Calculations on orthorhombic LiBa2Si3 (space group Fddd) with r²SCAN yield an energy above hull (E_hull) of 0.0 meV/atom, an atomization energy per atom of 3.80 eV per atom and a crystal density of 3.74 g/cm3.

With r²SCAN+rVV10, we obtain for tetragonal C8H24Cl4N2Pd (space group P4_2/mnm) a ΔH_f of -0.3 eV per atom.